DFT results

[r2SCAN meta-GGA] Rb6Ag3Cr3Se2Cl16 [P1], close pair (remark: doubtful): net spin magnetic moment per cell = 9 μB, E_int of the pair (< 0 for attraction) = -1.364 eV